ordered Sn0.2Ge0.8Te (Cm)
functional: TPSS
remark: doubtful: it includes the strain energy of another functional's geometry
E_form: -0.13 eV per atom

ordered Mg0.5Cd0.5S0.25Se0.25Te0.5 (Pmm2), +1% biaxial (001) strain at constant perpendicular cell length
functional: r²SCAN
hole effective mass (harmonic mean over directions): 0.371 m_0
energy relative to the unstrained structure: 1.610 meV per atom
⟨σ_∥⟩ (tension positive): 0.972 GPa

Pt3Pd5 (Cmm2)
functional: EAM (force field)
V/N: 14.7 A^3/atom

WZ aluminum arsenide
functional: GGA-PBEsol
lowest Γ-point phonon frequency excluding acoustic modes (imaginary reported as negative): 67.03 cm⁻¹
one-third of the trace of the high-frequency dielectric tensor: 9.541
observed: AlAs (sphalerite, F-43m): electronic permittivity 8.16 (extrapolated to high frequency)

Cd5Zn5S2Te8 (Cm)
functional: Stillinger-Weber (force field)
lowest Γ-point phonon frequency excluding acoustic modes (imaginary reported as negative): 32.94 cm⁻¹

cotunnite (PbCl2) (Pnma), +2.25% biaxial strain in the (010) plane, other dimensions held
functional: PBE0@PBE
theoretical min. direct gap: 5.687 eV
observed: unstrained PbCl2 (orthorhombic, Pnma): band gap 4.88 eV (298 K)

CuGaCl4 (Cmmm), at a pressure of 6 GPa
functional: PBE+D3
theoretical bandgap: 0.24 eV

Co2CuAl2 (R-3m)
functional: EAM (force field)
K_0: 89 GPa

LiNbO3-type ZnTiO3 (R3c)
functional: GGA-PBEsol
V/N: 10.2 A^3/atom

zirconium disulfide, two-dimensional crystal, +4% uniaxial strain along the shortest lattice vector
functional: GFN1-xTB (tight binding)
theoretical bandgap: 1.01 eV

rock-salt SnSe (Fm-3m), +1.6% biaxial strain in the (001) plane
functional: GGA-PBEsol
lowest Γ-point phonon frequency excluding acoustic modes (imaginary reported as negative): -28.71 cm⁻¹

Ti4HgPbC2 (P-6m2), +1% biaxial (11-20) strain at constant perpendicular cell length
functional: r²SCAN+rVV10
theoretical bandgap: 0.00 eV

chromium monocarbide (P-6m2), at the lattice parameters of WC
functional: GGA-PBEsol
average DOS within approximately ±0.2 eV of the Fermi level: 0.443 states/eV per atom
⟨v_F⟩: 2.814 10⁵ m/s
Hill shear modulus: 126.4 GPa
VRH-averaged elastic modulus E: 265.4 GPa
C11: 249.3 GPa
C12: 8.69 GPa

ZrSn2S6, two-dimensional crystal, ε_biax = +1% in plane
functional: GGA-PBE
energy relative to the unstrained structure: 1.682 meV per atom
average in-plane stress (tensile positive): 0.773 N/m

ordered PbZr0.5Ti0.5O3 (Pmm2)
functional: LDA+U
remark: without LO-TO splitting
ω_max(Γ): 742 cm⁻¹

KMnH3 (Pm-3m), at the lattice parameters of RbMnH3
functional: GGA-PBEsol
Hill shear modulus: 29.72 GPa
VRH-averaged elastic modulus E: 69.17 GPa
largest on-site spin moment: 4.068 μB
Poisson's ratio (Hill): 0.164
polycrystalline longitudinal sound velocity: 5.384 km/s
v_t (polycrystal): 3.414 km/s

VSe2, sheet
functional: HSE
electron affinity χ: 5.24 eV

HfPtS4 (P2/m), ε_biax = +1% in the (100) plane
functional: vdW-DF-C09
remark: without LO-TO splitting
ω_max(Γ): 347 cm⁻¹

WRuO4 (Cmmm), ε_biax = -1% in the (010) plane
functional: rev-vdW-DF2
average DOS within approximately ±0.2 eV of the Fermi level: 0.445 states/eV per atom

Cd5ZnS5Se (P2), uniaxial strain ε = +1.5% along [001]
functional: LDA
hole effective mass (harmonic mean over directions): 0.230 m_0

Ba2TiSnO6 (Fm-3m)
functional: GGA-PBE
configurational energy (Pmm2 ordering taken as zero): -3.875 meV per atom

Y5Al3N8 (C2/m)
functional: HSEsol
theoretical bandgap: 1.96 eV

palladium disulfide (Pa-3), at the lattice parameters of PdSe2
functional: r²SCAN+rVV10
average DOS within approximately ±0.4 eV of the Fermi level: 0.592 states/eV per atom

Ni2Co3Al3 (P4mm)
functional: GGA-PBE
magnetic moment per atom: 0.42 μB/atom